Computed values

r2SCAN meta-GGA run on Y2Ga3Al in Fmmm finished: unscreened plasma frequency = 4.30 eV, root-mean-square Fermi velocity = 6.32 ×10⁵ m/s, figure of merit ρ_0λ = 17.7 ×10⁻¹⁶ Ω m², min. plasma freq. = 3.74 eV, plasma frequency along the direction where it is highest = 4.65 eV, figure of merit ρλ along the optimal transport axis = 15.5 ×10⁻¹⁶ Ω m²
r2SCAN meta-GGA run on Co4Ni7Pt in P-1 finished: unscreened plasma frequency = 5.60 eV, root-mean-square Fermi velocity = 4.00 ×10⁵ m/s, figure of merit ρ_0λ = 8.61 ×10⁻¹⁶ Ω m², min. plasma freq. = 5.41 eV, plasma frequency along the direction where it is highest = 5.85 eV, figure of merit ρλ along the optimal transport axis = 7.43 ×10⁻¹⁶ Ω m²
r2SCAN+rVV10 run on Y2ScTe4 in C2/m finished: unscreened plasma frequency = 1.12 eV, root-mean-square Fermi velocity = 2.45 ×10⁵ m/s, figure of merit ρ_0λ = 103 ×10⁻¹⁶ Ω m², min. plasma freq. = 0.42 eV, plasma frequency along the direction where it is highest = 1.69 eV, figure of merit ρλ along the optimal transport axis = 49.4 ×10⁻¹⁶ Ω m²
r2SCAN meta-GGA run on Mg3PdCu in Cmcm finished: unscreened plasma frequency = 7.16 eV, root-mean-square Fermi velocity = 10.4 ×10⁵ m/s, figure of merit ρ_0λ = 10.2 ×10⁻¹⁶ Ω m², min. plasma freq. = 6.70 eV, plasma frequency along the direction where it is highest = 7.41 eV, figure of merit ρλ along the optimal transport axis = 9.55 ×10⁻¹⁶ Ω m²
r2SCAN meta-GGA run on CaAg5Ga7 in Imm2 finished: unscreened plasma frequency = 4.67 eV, root-mean-square Fermi velocity = 7.44 ×10⁵ m/s, figure of merit ρ_0λ = 17.8 ×10⁻¹⁶ Ω m², min. plasma freq. = 4.60 eV, plasma frequency along the direction where it is highest = 4.80 eV, figure of merit ρλ along the optimal transport axis = 17.4 ×10⁻¹⁶ Ω m²
r2SCAN meta-GGA run on La4Ni3Ge in Pmm2 finished: unscreened plasma frequency = 2.26 eV, root-mean-square Fermi velocity = 2.50 ×10⁵ m/s, figure of merit ρ_0λ = 27.1 ×10⁻¹⁶ Ω m², min. plasma freq. = 1.79 eV, plasma frequency along the direction where it is highest = 2.82 eV, figure of merit ρλ along the optimal transport axis = 17.7 ×10⁻¹⁶ Ω m²
r2SCAN meta-GGA run on Ba3In3Al in C2/m finished: unscreened plasma frequency = 2.38 eV, root-mean-square Fermi velocity = 3.98 ×10⁵ m/s, figure of merit ρ_0λ = 36.1 ×10⁻¹⁶ Ω m², min. plasma freq. = 1.09 eV, plasma frequency along the direction where it is highest = 3.62 eV, figure of merit ρλ along the optimal transport axis = 16.0 ×10⁻¹⁶ Ω m²
r2SCAN meta-GGA run on FeNi14Sb in P4/mmm finished: unscreened plasma frequency = 4.08 eV, root-mean-square Fermi velocity = 2.39 ×10⁵ m/s, figure of merit ρ_0λ = 10.5 ×10⁻¹⁶ Ω m², min. plasma freq. = 4.07 eV, plasma frequency along the direction where it is highest = 4.08 eV, figure of merit ρλ along the optimal transport axis = 10.5 ×10⁻¹⁶ Ω m²
r2SCAN+rVV10 run on LaAuSnS in R-3m finished: unscreened plasma frequency = 3.42 eV, root-mean-square Fermi velocity = 7.15 ×10⁵ m/s, figure of merit ρ_0λ = 31.6 ×10⁻¹⁶ Ω m², min. plasma freq. = 0.74 eV, plasma frequency along the direction where it is highest = 4.16 eV, figure of merit ρλ along the optimal transport axis = 21.4 ×10⁻¹⁶ Ω m²
r2SCAN meta-GGA run on Zr3Ni12Ga in P4/mmm finished: unscreened plasma frequency = 2.00 eV, root-mean-square Fermi velocity = 2.16 ×10⁵ m/s, figure of merit ρ_0λ = 37.5 ×10⁻¹⁶ Ω m², min. plasma freq. = 1.53 eV, plasma frequency along the direction where it is highest = 2.20 eV, figure of merit ρλ along the optimal transport axis = 31.2 ×10⁻¹⁶ Ω m²
r2SCAN meta-GGA run on LaMgZnAl in F-43m finished: unscreened plasma frequency = 3.89 eV, root-mean-square Fermi velocity = 6.69 ×10⁵ m/s, figure of merit ρ_0λ = 23.2 ×10⁻¹⁶ Ω m²
r2SCAN+rVV10 run on 1T-chromium diselenide finished: unscreened plasma frequency = 3.97 eV, root-mean-square Fermi velocity = 4.97 ×10⁵ m/s, figure of merit ρ_0λ = 16.1 ×10⁻¹⁶ Ω m², min. plasma freq. = 3.24 eV, plasma frequency along the direction where it is highest = 4.28 eV, figure of merit ρλ along the optimal transport axis = 13.8 ×10⁻¹⁶ Ω m²
r2SCAN meta-GGA run on Sr2Rh3 in Cmce finished: unscreened plasma frequency = 3.03 eV, root-mean-square Fermi velocity = 3.71 ×10⁵ m/s, figure of merit ρ_0λ = 22.6 ×10⁻¹⁶ Ω m², min. plasma freq. = 1.27 eV, plasma frequency along the direction where it is highest = 4.36 eV, figure of merit ρλ along the optimal transport axis = 11.7 ×10⁻¹⁶ Ω m²
r2SCAN meta-GGA run on Zr3Mn2Au in P4/mmm finished: unscreened plasma frequency = 4.76 eV, root-mean-square Fermi velocity = 4.92 ×10⁵ m/s, figure of merit ρ_0λ = 11.3 ×10⁻¹⁶ Ω m², min. plasma freq. = 4.29 eV, plasma frequency along the direction where it is highest = 4.97 eV, figure of merit ρλ along the optimal transport axis = 10.1 ×10⁻¹⁶ Ω m²
r2SCAN meta-GGA run on LaCu2Al3 in Cmcm finished: unscreened plasma frequency = 2.32 eV, root-mean-square Fermi velocity = 3.48 ×10⁵ m/s, figure of merit ρ_0λ = 34.6 ×10⁻¹⁶ Ω m², min. plasma freq. = 2.00 eV, plasma frequency along the direction where it is highest = 2.78 eV, figure of merit ρλ along the optimal transport axis = 24.9 ×10⁻¹⁶ Ω m²
r2SCAN+rVV10 run on InHf4S8 in R-3m finished: unscreened plasma frequency = 2.10 eV, root-mean-square Fermi velocity = 3.67 ×10⁵ m/s, figure of merit ρ_0λ = 42.5 ×10⁻¹⁶ Ω m², min. plasma freq. = 0.53 eV, plasma frequency along the direction where it is highest = 2.54 eV, figure of merit ρλ along the optimal transport axis = 29.0 ×10⁻¹⁶ Ω m²
r2SCAN meta-GGA run on MAX-phase Hf2GeC finished: unscreened plasma frequency = 5.09 eV, root-mean-square Fermi velocity = 6.47 ×10⁵ m/s, figure of merit ρ_0λ = 13.3 ×10⁻¹⁶ Ω m², min. plasma freq. = 4.56 eV, plasma frequency along the direction where it is highest = 5.33 eV, figure of merit ρλ along the optimal transport axis = 12.8 ×10⁻¹⁶ Ω m²
r2SCAN meta-GGA run on Pd5PtAs in P4/mmm finished: unscreened plasma frequency = 5.05 eV, root-mean-square Fermi velocity = 5.30 ×10⁵ m/s, figure of merit ρ_0λ = 10.8 ×10⁻¹⁶ Ω m², min. plasma freq. = 4.43 eV, plasma frequency along the direction where it is highest = 5.33 eV, figure of merit ρλ along the optimal transport axis = 10.1 ×10⁻¹⁶ Ω m²
r2SCAN meta-GGA run on Ag3Au4Zn4 in P-1 finished: unscreened plasma frequency = 6.76 eV, root-mean-square Fermi velocity = 10.7 ×10⁵ m/s, figure of merit ρ_0λ = 12.0 ×10⁻¹⁶ Ω m², min. plasma freq. = 6.22 eV, plasma frequency along the direction where it is highest = 7.42 eV, figure of merit ρλ along the optimal transport axis = 10.1 ×10⁻¹⁶ Ω m²
r2SCAN meta-GGA run on FeNi5Zn2 in I4/mmm finished: unscreened plasma frequency = 3.18 eV, root-mean-square Fermi velocity = 3.46 ×10⁵ m/s, figure of merit ρ_0λ = 19.6 ×10⁻¹⁶ Ω m², min. plasma freq. = 2.43 eV, plasma frequency along the direction where it is highest = 3.50 eV, figure of merit ρλ along the optimal transport axis = 16.3 ×10⁻¹⁶ Ω m²
r2SCAN meta-GGA run on Mg5Zn3 in Cmmm finished: unscreened plasma frequency = 7.32 eV, root-mean-square Fermi velocity = 11.0 ×10⁵ m/s, figure of merit ρ_0λ = 10.5 ×10⁻¹⁶ Ω m², min. plasma freq. = 7.25 eV, plasma frequency along the direction where it is highest = 7.39 eV, figure of merit ρλ along the optimal transport axis = 10.3 ×10⁻¹⁶ Ω m²
r2SCAN meta-GGA run on LaMgCuGa in F-43m finished: unscreened plasma frequency = 4.95 eV, root-mean-square Fermi velocity = 7.02 ×10⁵ m/s, figure of merit ρ_0λ = 14.3 ×10⁻¹⁶ Ω m²
r2SCAN meta-GGA run on MnPd6Cu2 in C2/m finished: unscreened plasma frequency = 4.00 eV, root-mean-square Fermi velocity = 3.68 ×10⁵ m/s, figure of merit ρ_0λ = 13.3 ×10⁻¹⁶ Ω m², min. plasma freq. = 3.43 eV, plasma frequency along the direction where it is highest = 4.34 eV, figure of merit ρλ along the optimal transport axis = 11.6 ×10⁻¹⁶ Ω m²
r2SCAN+rVV10 run on In3Se4 in R-3m finished: unscreened plasma frequency = 3.38 eV, root-mean-square Fermi velocity = 8.81 ×10⁵ m/s, figure of merit ρ_0λ = 38.4 ×10⁻¹⁶ Ω m², min. plasma freq. = 1.21 eV, plasma frequency along the direction where it is highest = 4.05 eV, figure of merit ρλ along the optimal transport axis = 26.8 ×10⁻¹⁶ Ω m²
r2SCAN meta-GGA run on Nb2PtAu in Cmmm finished: unscreened plasma frequency = 5.92 eV, root-mean-square Fermi velocity = 6.35 ×10⁵ m/s, figure of merit ρ_0λ = 9.49 ×10⁻¹⁶ Ω m², min. plasma freq. = 5.47 eV, plasma frequency along the direction where it is highest = 6.15 eV, figure of merit ρλ along the optimal transport axis = 8.32 ×10⁻¹⁶ Ω m²
r2SCAN meta-GGA run on Nb2VFe5B2 in P4/mbm finished: unscreened plasma frequency = 2.59 eV, root-mean-square Fermi velocity = 2.73 ×10⁵ m/s, figure of merit ρ_0λ = 22.4 ×10⁻¹⁶ Ω m², min. plasma freq. = 1.37 eV, plasma frequency along the direction where it is highest = 4.05 eV, figure of merit ρλ along the optimal transport axis = 10.0 ×10⁻¹⁶ Ω m²
r2SCAN meta-GGA run on Sr3CaCu2 in C2/m finished: unscreened plasma frequency = 2.71 eV, root-mean-square Fermi velocity = 3.94 ×10⁵ m/s, figure of merit ρ_0λ = 28.4 ×10⁻¹⁶ Ω m², min. plasma freq. = 2.60 eV, plasma frequency along the direction where it is highest = 2.91 eV, figure of merit ρλ along the optimal transport axis = 25.7 ×10⁻¹⁶ Ω m²
r2SCAN meta-GGA run on Sc3ZnO in C2/m finished: unscreened plasma frequency = 2.23 eV, root-mean-square Fermi velocity = 2.73 ×10⁵ m/s, figure of merit ρ_0λ = 28.6 ×10⁻¹⁶ Ω m², min. plasma freq. = 1.41 eV, plasma frequency along the direction where it is highest = 2.79 eV, figure of merit ρλ along the optimal transport axis = 18.9 ×10⁻¹⁶ Ω m²
r2SCAN meta-GGA run on Sc2Ti2BiSb in I4mm finished: unscreened plasma frequency = 2.21 eV, root-mean-square Fermi velocity = 2.57 ×10⁵ m/s, figure of merit ρ_0λ = 27.4 ×10⁻¹⁶ Ω m², min. plasma freq. = 1.77 eV, plasma frequency along the direction where it is highest = 2.40 eV, figure of merit ρλ along the optimal transport axis = 23.3 ×10⁻¹⁶ Ω m²
r2SCAN meta-GGA run on Y6RhS4 in Cmcm finished: unscreened plasma frequency = 2.38 eV, root-mean-square Fermi velocity = 3.43 ×10⁵ m/s, figure of merit ρ_0λ = 32.2 ×10⁻¹⁶ Ω m², min. plasma freq. = 1.76 eV, plasma frequency along the direction where it is highest = 2.80 eV, figure of merit ρλ along the optimal transport axis = 24.9 ×10⁻¹⁶ Ω m²
r2SCAN meta-GGA run on Pt6Zn5Ga in Immm finished: unscreened plasma frequency = 6.95 eV, root-mean-square Fermi velocity = 11.9 ×10⁵ m/s, figure of merit ρ_0λ = 12.7 ×10⁻¹⁶ Ω m², min. plasma freq. = 5.94 eV, plasma frequency along the direction where it is highest = 8.43 eV, figure of merit ρλ along the optimal transport axis = 8.65 ×10⁻¹⁶ Ω m²
r2SCAN+rVV10 run on Ba4BiSbN in I4mm finished: unscreened plasma frequency = 2.27 eV, root-mean-square Fermi velocity = 4.04 ×10⁵ m/s, figure of merit ρ_0λ = 44.5 ×10⁻¹⁶ Ω m², min. plasma freq. = 0.70 eV, plasma frequency along the direction where it is highest = 2.73 eV, figure of merit ρλ along the optimal transport axis = 31.5 ×10⁻¹⁶ Ω m²